Calculated properties

indium metal (001) (P4132, cubic), 4.0 Å film by WC → work function Φ 3.97 eV [observed: In (I4/mmm): work function = 4.15 eV (polycrystal)]